crystal, symmetry, system, theory, remark, result
Al3Ru2, I4/mmm, "free-standing 0.22 nm thick (110) film, number of atomic layers N = 1", PBEsol on rescaled r2SCAN geometries, this method missed its lab check on elements' work functions, workfunction ϕ 4.72 eV
amorphous InGaZnO4 with 6.9 OH per nm², -, "band of the C-N stretch of NH bonded to C and Si (mixed with the rock of CH3 bonded to C; Si-N stretch of NH bonded to C and Si; one mode per cell) at the reacting site before the step O-SiH2(NHtBu)* + H2O → O-SiH2(OH)* + tBuNH2 (earlier: SiH2(NHtBu)2 binds at O-H and loses NHtBu as tBuNH2), 1.2 nm² cell", r2SCAN+rVV10, "one small patch, and a learned potential made the glass", mean bond distance of the stretching bonds 1.481 Å; Cartesian IFC between the bonded atoms in the bond direction 15.1 eV/Å²; share of the assigned vibration in the band 39 %